First-principles data

| compound | symmetry | system | theory | remark | result |
|---|---|---|---|---|---|
| Ir2In3 | - | (0001) film, about 11 Å thick, with Ga for the outermost In | v2-sregTM | - | near-Fermi-level density of states (DOS, window half-width ≈ 0.2 eV) 0.493 states/eV per atom |
| Sn2Cu2Sm | P4/nmm | - | HSE06 | - | theoretical band-gap energy 0.00 eV |
| Al5AsTe3Se | Imm2 | - | PET-OMAD-S (machine-learned potential) | - | Voigt–Reuss–Hill shear modulus 25.04 GPa; modulus of elasticity (Hill average) 65.73 GPa; ω_max(Γ) of the simulation cell 265.1 1/cm; Poisson's ratio (Hill) 0.312; vL (polycrystal) 4.250 km s⁻¹; aggregate shear-wave velocity VS 2.220 km s⁻¹ |
| Ti2N2O | Cmc21 | (010) surface, 12.0 Å film | HSE06 | - | theoretical band-gap energy 3.19 eV |
| Y3Sc3SiSe3S2 | P1 | - | PBEsol | - | volume per atom 20.7 A^3/atom |
| ZrCu2Rb2S4 | C2/m | - | r2SCAN | - | E_form -1.30 eV atom⁻¹ |
| Rb2NiBr4Cl2 | I4/mmm | (101) surface, 5.8 Å film | HSE06 | doubtful: this k-mesh is coarse for a metal | E_vac − E_VBM 6.74 eV |
| Ga4GeSb2Te | I-42m | (100) face, slab thickness = 9.0 Å | HSE06 | - | mean nearest-neighbour distance 2.510 Å; slab thickness between the outermost nuclei 7.043 Å; shortest nearest-neighbor distance 2.401 Å |
| Rb2TiBr4I2 | C2/m | (010) surface, 11.2 Å film | r2SCAN | - | E_vac − E_VBM 6.34 eV |
| Zn2PtY3 | P-3m1 | - | PET-OMAD-S (machine-learned potential) | - | E_form -0.66 eV atom⁻¹ |
| Ni7Co2Fe2Mn | P4/mmm | Ru substituting for Fe (Ru_Fe), site fraction 1/8 | BEEF-vdW | - | near-Fermi-level density of states (DOS, window half-width ≈ 0.4 eV) 0.907 states/eV per atom; spin polarization P close to the Fermi level -26.27 %; cell spin magnetic moment 62.47 μ_B; maximum local spin moment 3.272 μ_B |
| Sc2S3 | C2/c | (010) face, slab thickness = 16.3 Å | r2SCAN | - | surface energy σ 0.52 J m⁻² |
| ordered Hf0.75Zr0.25Ru | Pmmm | neutral Hf monovacancy (V_Hf) (site 1 of 2), cell size N_atoms = 32 | HSE06 | - | near-Fermi-level density of states (DOS, window half-width ≈ 0.4 eV) 0.216 states/eV per atom |
| Ga11Al2Ag13O26 | P-1 | two dopants in close proximity | PBE0 | doubtful: it includes the strain energy of another functional's geometry | pair interaction energy (negative = attractive) -0.014 eV |
| Zn2Cd5S6Se | R3m | neutral Cd monovacancy (V_Cd) (site 2 of 5), cell size N_atoms = 42 | r2SCAN | doubtful: the moment doesn't fit the electron count, so bands are partly filled on this k-mesh | cell spin magnetic moment 1.253 μ_B; maximum local spin moment 0.242 μ_B |
| MgSe2 | R-3m | neutral Mg monovacancy (V_Mg), 24-atom supercell, Se-rich conditions | PBEsol+D3 | doubtful: it includes the strain energy of another functional's geometry | formation enthalpy 1.40 eV |